{"compound": "cobalt metal (Co)", "space_group": "Fm-3m", "system": "pure shear stress on the (111) plane in the [11-2] direction", "method": "RPBE", "remark": "the same calculation in PBEsol missed its lab check; in PBEsol an instability sets in before the peak", "theoretical shear strength at the first true-stress peak [GPa]": 4.03}
{"compound": "vanadium aluminium carbide (V2AlC)", "space_group": "P6_3/mmc", "system": "Mₙ₊₁AXₙ structure, (10-10) plane sheared along [-12-10], remaining stresses relaxed to zero", "method": "RPBE", "remark": "the same calculation in r2SCAN missed its lab check", "theoretical shear strength at the first true-stress peak [GPa]": 22.6}